Simulation summary

crystal; symmetry; case; method; result
tetragonal CsLiPt8Cd2In13; P4/nmm; -; r²SCAN+rVV10; mean atomic volume 21.8 Å3/atom
triclinic PbBi22TcAs8Se24; P1; -; r²SCAN+rVV10; mean atomic volume 29.6 Å3/atom
hexagonal Co2HfSi; P6_3/mmc; -; r²SCAN; "shear modulus μ 95 GPa; Young's modulus E 242 GPa"
trigonal In3GaSeS5; P3m1; -; r²SCAN; mean atomic volume 23.6 Å3/atom
orthorhombic Ta3Ni4Pt2; Immm; -; r²SCAN; bulk modulus B_0 245 GPa
tetragonal Ba5Pt2Ga2O5; P4/nmm; (001) slab; r²SCAN; work function φ 1.24 eV
monoclinic BaHgTe2; P2_1/c; (102) slab; r²SCAN+rVV10; surface energy per unit area 0.32 J/m2
BaHfN2; P4/nmm; -; r²SCAN; E_f -1.57 eV atom⁻¹
orthorhombic CaPtIn4; Cmcm; hydrogen at an interstitial site; r²SCAN; "E_bind (single H interstitial) -0.32 eV; relaxation volume of one H interstitial 4.6 Å³; change in total magnetization of the cell upon insertion of one H atom 0.00 μ_B"
Ga3Zr8Si5Te8; P-4m2; -; r²SCAN; E_f -0.84 eV atom⁻¹
Ca2SnS4; Pnma; (112) surface; r²SCAN+rVV10; VBM depth below vacuum 5.69 eV
CuGeSbI3; P-3m1; -; r²SCAN; computed lowest direct bandgap 1.41 eV